Calculated properties

Q: What does DFT (PBEsol) give for Rh4NiCu5 (P3m1) (+1% biaxial strain in the (0001) plane) (remark: doubtful)?
A: The magnetic moment is 0.1 μB per atom.